Calculated properties

[ωB97X-D3(BJ)] MoO2ClF···BCl2F product complex formed by gas-phase ligand exchange between MoO2F2 and BCl3, calculated as a singlet: entropy relative to the separated reactants at 298 K and 1 bar = -129.0 J/(mol K), net Hirshfeld charge on the first reactant moiety = 0.02 e
[ωB97M-V//r2SCAN+rVV10 with a CCSD(T) cluster correction] mono-F-terminated Si(100)-(2×1) (one F bonded to each dimer atom), etch step (*O)2(*SiF)SiF + F(g) → (*O)2SiF2 + *SiF• (F• breaking the Si-Si dimer bond; O inserted in two of its back bonds), periodic surface cell, 1.18 nm² in area (remark: not checked against measurements): reaction energy from the separated reactants to the product = -4.35 eV
[DD-r2SCAN] 4H-silicon carbide (P6_3mc), P-for-Si substitution next to a Si monovacancy, Si(h) and Si(k) sites, total magnetization 1 μ_B (q = -2) and 0 μ_B (q = -3) (remark: such barriers missed their lab check, and real ones can be far lower): classical barrier to electron trapping by the defect in charge state -2, from configuration-coordinate curves = 0.01 eV, Marcus barrier for electron capture in charge state -2 = 0.02 eV
[HSE06] polar orthorhombic (Pca21) ZrO2 with La on 3.12% of the cation sites, Sc on 3.12% of the cation sites and compensating vacancies on 1.56% of the O sites, stress-free, one quasi-random Zr30LaScO63 cell: average clamped static dielectric constant = 25.4, static dielectric tensor component ε_11 at fixed strain, with 1 along the long axis a = 21.7, b-axis static k value at fixed strain = 26.4, static dielectric constant along the polar c axis at fixed strain = 28.0
[PBEsol] a single Ag adatom at a close-packed step of Ir(100) (remark: the same calculation in r2SCAN+rVV10 missed its lab check on barriers): E_a for hopping on the upper terrace = 0.531 eV, step-edge diffusion barrier (hopping along the step's foot) = 0.365 eV, hopping barrier for interlayer transport down the step, measured from the upper-edge site = 0.727 eV, Ehrlich–Schwoebel barrier for hopping (step-descent saddle energy minus terrace saddle energy) = 0.173 eV
[HSE06] non-crystalline Al2O3 layer over a non-crystalline InGa3Zn2O8 underlayer, O atom (bonded to 2 Ga at 1.82 to 2.10 Å, 1 Zn at 2.01 Å and 1 In at 2.24 Å; 4.6 Å from the defect's centre; 4.6 Å into the amorphous InGa3Zn2O8 from the interface) at an O vacancy (charge +2; 6.5 Å into the amorphous InGa3Zn2O8 from the interface) in a stack (remark: one small model of the interface; includes a wider rearrangement of the stack; atoms move off their sites): ground-state O partial charge from intrinsic atomic orbitals = -0.93 e
[LAK ΔSCF on r2SCAN geometries] a-In–Ga–Zn–O with cation ratio In:Ga:Zn = 1:4:1, Ga atom (neighbours O at 1.80, 1.86, 1.86 and 1.87 Å; nearest metal Ga at 3.11 Å; 2.56 Å from the defect) at an O vacancy (charge +2; the missing O was bonded to 1 In and 2 Ga; nearest metals Ga at 2.6 Å, In at 2.6 Å, Ga at 2.8 Å, Ga at 3.0 Å and Ga at 3.2 Å) (remark: not checked against measurements; a learned potential made the glass; without the cell's charged background, about 0.2 eV higher per unit of positive charge): E_B(Ga 2p) − ⟨E_B(Ga 2p, defect-free film)⟩ = 0.08 eV
[r2SCAN] GaSb (F-43m) with Be on 3.12% of the Ga sites (5.5×10²⁰ cm⁻³), periodic array of neutral dopants, at the undoped r2SCAN+rVV10 lattice, no spin-orbit coupling (remark: the same calculation in HSE06 missed its lab check): calculated carrier-induced bandgap shift at matched hole density (undoped host, uniform neutralising background) = 0.001 eV, optical band gap widening (undoped host, same hole concentration, jellium background) = 0.487 eV, hole effective mass from the plasma frequency (undoped host in jellium, same p) = 0.321 mₑ, unscreened plasmon energy of the undoped host at matched hole density in a homogeneous neutralizing background = 1.54 eV
[HSE06 on r2SCAN geometries] gallium zinc oxide (amorphous, 1 Ga per 2 Zn), O atom (bonded to 1 Ga and 2 Zn; 3.09 Å from the defect) at an O vacancy (charge 0; the missing O was bonded to 1 Ga and 3 Zn; nearest metals Ga at 1.4 Å, Zn at 1.6 Å, Zn at 2.2 Å, Zn at 2.3 Å and Zn at 3.2 Å) (remark: such values missed their lab check; a learned potential made the glass): ¹⁷O C_Q = 5.11 MHz
[B3LYP-D4/C-PCM] second intermediate in the aqueous cleavage of the Ge-Ge bond of Ge(OGeH3)2(GeH3)-GeH3 (a cluster model of germanium under its native oxide) by F⁻, 3 further explicit waters, etchant at 1 mol/L, direct path with no adduct; at this point: with the bond broken and a new group on the center: length of the Ge–Ge bond to the leaving group = 4.485 Å, length of the new Ge-F bond = 1.873 Å, entering group–reaction centre–leaving group bond angle = 136 deg
[r2SCAN+rVV10] α-In2Se3-type AlInS2Se monolayer, atomic planes S/Al/Se/In/S from bottom to top, the polar form is the one with its fourfold metal below, uniform polarization reversal at fixed lattice, at the transition state (remark: not checked against measurements): r(In–Se) at the 4-coordinate In site = 2.52 Å
[HSE06//r2SCAN+rVV10] GaN(10-10), with one OH on each top Ga and one H on each top N, after adsorbing 8.1 HF per nm², removal of one surface atom as NH3(g), 0.99 nm² cell (remark: not checked against measurements; a rebuilt layer, which a real surface needn't reach; an upper bound): ΔE_rem (minimum over sites found, any ligands supplied by the surface) = 1.26 eV